vapor-phase ligand metathesis of Co(CH₂CHCH₂)(CO)₃ with TiCl₄ giving CoCl(CO)₃ and Ti(CH₂CHCH₂)Cl₃ by ωB97M-V//ωB97X-D3(BJ) (remark: not checked against measurements) → H(TS) − H(separated reactants) at 298 K for triplet step 1 of 2 86.3 kJ mol⁻¹
4H-SiC, V_C–Ge_Si center, on the hexagonal site of Si and the quasi-cubic site of C, net spin 1 μB at charge +1 and 0 μB at charge 0 by HSE06 (remark: such barriers missed their lab check, and real ones can be far lower) → Marcus activation energy for electron capture by the defect in charge state +1 0.22 eV, ΔE_b for hole capture, q = 0 (classical, from potential energy curves along the configuration coordinate) 0.55 eV, E_b (Marcus), hole capture, q = 0 0.43 eV